DFT results

SiO2/Si(001) (model 2), Si atom (bonded to 1 H at 1.65 Å, 1 O at 1.72 Å and 3 Si at 2.39 to 2.43 Å; bonded to the added H; 2.1 Å into the Si from the interface) at interstitial H (charge -1; 3.1 Å into the Si from the interface) in a stack by PBEsol ΔSCF on HSE06 geometries (remark: atoms' shifts narrowly missed their lab check; one small model of the interface; the frozen core made Si's shifts 12% too large in test molecules) → Si 2p BE shift vs. the same atom without the defect -0.92 eV, initial-state term of ΔEB(Si 2p) relative to the same atom in the defect-free model -0.84 eV, screening part of the defect-induced Si 2p core-level shift (same atom, with vs. without the defect) -0.08 eV